1. 4H-silicon carbide, Mg on the Si site next to Ti on the Si site, 4H polytype, charge 0, spin 1, on the quasi-cubic site of Si and the quasi-cubic site of Si, about C1 symmetry, nucleus: C with 3 Si at 1.83 to 1.85 Å and 1 Mg at 2.12 Å, 3.43 Å from the atom with the most spin: r2SCAN on HSE06 geometries (remark: the ground state is unsure; in a test radical the isotropic part was over 25% off the all-electron value) isotropic ¹³C hyperfine coupling a 18.4 MHz, axial ¹³C hyperfine coupling b (A∥ = a + 2b) 11.4 MHz
2. cubic diamond (carbon), substitutional Cd atom, charge -1, spin 1/2, about C3v symmetry, nucleus: C with 4 C at 1.54 to 1.57 Å, 4.7 Å from the atom with the most spin, mean of 3 alike: PBEsol on HSE06 geometries (remark: a mean over unlike nuclei or directions) isotropic ¹³C hyperfine coupling a 4.24 MHz, axial ¹³C hyperfine coupling b (A∥ = a + 2b) 0.36 MHz, net spin on the atom (in its Voronoi cell) 0.005 electrons